First-principles data

Q: What does r2SCAN+rVV10 give for SH adsorbed on α-cristobalite SiO2(101) with 4.9 single silanols per nm² (coverage 0.61 per nm², intact) (remark: this method missed its lab check)?
A: The adsorption energy (negative if bound) is -0.41 eV.

Q: What does r2SCAN with semicore states give for an O atom (bonded to 1 In and 2 Ga at 1.85 to 2.20 Å) in a-InGaZnO4 at a low density of 5.53 g/cm³ (pristine structure from quench run 3) (remark: such values missed their lab check; a learned potential made the glass)?
A: The quadrupole coupling C_Q of ¹⁷O is 5.53 MHz.

Task: estimate the r2SCAN result for N-site Si (Si_N) in wurtzite AlN (charge -1, atom: Al with 3 N at 1.89 to 1.90 Å and 1 Si at 2.19 Å, 2.2 Å from the defect).
Answer: Bader charge of Al (ground state) 2.29 e and change in the Bader charge of Al (from the perfect crystal) -0.11 e

Task: estimate the rev-vdW-DF2 result for RhH(CO)4* → RhH(CO)3* + CO* on Rh(111) (remark: this method missed its lab check; the barrier may be far too high, as the path may not begin at the reactant's lowest pose; it probably has a faster way to split).
Answer: energy of the transition state relative to the gas-phase reactant -3.44 eV

Task: estimate the rev-vdW-DF2//r2SCAN+rVV10 result for (cyclopentadienyl)tris(dimethylamido)hafnium adsorbed on a full inhibitor layer of acetic acid (bound by AcOH → C2H3O2* + ½ H2; 7.4 per nm²) on bare W(110) surface (1.48 nm² supercell) (remark: not checked against measurements).
Answer: molecular adsorption energy (negative if bound) -0.51 eV

Task: estimate the HISS result for a N-on-Si antisite defect (N_Si) in beta-Si3N4 (net magnetization 1 μB (q = 0), 0 μB (q = -1), metastable geometry for q = -1) (remark: from an extrapolated curve; such barriers missed their lab check, and real ones can be far lower).
Answer: classical capture barrier from the configuration-coordinate curves (hole capture at charge -1) 1.60 eV

Q: What does RPBE//rev-vdW-DF2 give for cyclo[CH(CH2CH3)CH2CH2CH2CH2CH2] adsorbed on Mo(110) (remark: the same calculation in rev-vdW-DF2 missed its lab check)?
A: The adsorption energy (negative if bound) is 0.47 eV and the formation energy (against CH4(g) and H2(g)) is 6.77 eV.

Q: What does ωB97M(2)//PBE0-D3(BJ) give for the gas-phase reaction BH3 + H2S → BH2(SH) + H2 (remark: not checked against measurements)?
A: The reaction enthalpy at 298 K is -88.1 kJ/mol.

Q: What does HSE06 on r2SCAN geometries give for an H that isn't a hydroxyl's at an O vacancy holding two H (charge +1; with a neutral H atom or a hole on O) in amorphous Ga-Zn mixed oxide with a molar Ga-to-Zn ratio of 5:1 (remark: not checked against measurements; a learned potential made the glass; such forms are almost never the stable ones)?
A: The isotropic ¹H hyperfine coupling (mean over 4 sites) is 563 MHz, the isotropic ¹H hyperfine coupling (lowest of 4 sites) is 5 MHz, the isotropic ¹H hyperfine coupling (highest of 4 sites) is 1293 MHz and the scatter (1σ) of the isotropic ¹H hyperfine coupling (over 4 sites) is 630 MHz.

Task: estimate the r2SCAN result for Ga-site Si (Si_Ga) in GaSb-I (q = +1).
Answer: distance from Si to Sb (the 4 nearest Sb) 2.63 Å and stretching force constant between Si and Sb (the 4 nearest Sb) 5.4 eV/Å²

Q: What does r2SCAN+rVV10 give for a slab model of the monoclinic HfO2 (-111) surface (P21/c, free-standing, 6 cation layers) (bare, doped with 1 Al for Hf and 1 F for O per 44 Å² cell, dopants in the outermost cation layer) (remark: not checked against measurements)?
A: The solution energy (taking up corundum and HF and giving off monoclinic HfO2 and H2O) is -0.584 eV per Al and the change on doping in the vacuum-level step (face near the dopants minus far face) is -0.08 eV.

Q: What does optB88-vdW//rev-vdW-DF2 give for Sc(Me-amd) adsorbed on Al/Sc-terminated Al3Sc(111) (Me-amd: N,N'-dimethylacetamidinate) (remark: the same calculation in rev-vdW-DF2 missed its lab check)?
A: The formation energy (against Sc(s), CH4(g), NH3(g) and H2(g)) is 1.99 eV.

Task: estimate the HSE06 on r2SCAN geometries result for an O atom (bonded to 4 In; 3.18 Å from the defect) at an O vacancy (charge 0; the missing O was bonded to 4 In; nearest metals In at 1.9 Å, In at 2.1 Å, In at 2.2 Å, In at 2.6 Å and In at 3.6 Å) in amorphous In-Ga oxide (In:Ga = 2:1) (remark: such values missed their lab check; a learned potential made the glass; it may ionize in a larger cell).
Answer: quadrupole coupling C_Q of ¹⁷O 2.27 MHz

Q: What does LAK on r2SCAN geometries give for a Ga atom (bonded to 4 O; to 5 O without the defect; 2.44 Å from the defect) at an O vacancy (charge +2; the missing O was bonded to 4 Ga; nearest metals Ga at 1.9 Å, Ga at 2.1 Å, Ga at 2.4 Å, Ga at 2.6 Å and Ga at 3.1 Å) in Ga2O3 in the amorphous state (remark: such values missed their lab check; a learned potential made the glass)?
A: The quadrupole coupling C_Q of ⁷¹Ga is 14.1 MHz.

Q: What does transition-state theory on optB88-vdW//r2SCAN+rVV10 give for the reaction C4H10O3P* + H2 → BuPO3H2 + H* at a full inhibitor layer of butylphosphonic acid (bound by BuPO3H2 + OH* → PC4H10O3* + H2O; 3.3 per nm²) on amorphous HfO2 with 6.7 OH/nm² (surface cell area 1.19 nm², p = 10 Pa) (remark: r2SCAN+rVV10 missed its lab check on layers' densities and losses; one patch of a glass that a learned potential made)?
A: The Arrhenius activation energy of the reaction from the adsorbed state (250 °C) is 1.99 eV, the log10 of the rate constant of the reaction from the adsorbed state in s⁻¹ (250 °C) is -10.7 and the log10 of the reaction probability per collision (250 °C) is -31.6.

Q: What does ωB97X-D3(BJ) give for gaseous GeH3(SMe) (name: (methanethiolato)germane)?
A: The Ge-H distance (center to ligand) is 1.530 Å, the Ge-S distance is 2.202 Å, the smallest H-Ge-H angle is 109 degrees, the largest H-Ge-H angle is 111 degrees, the smallest H-Ge-S angle is 107 degrees and the largest H-Ge-S angle is 110 degrees.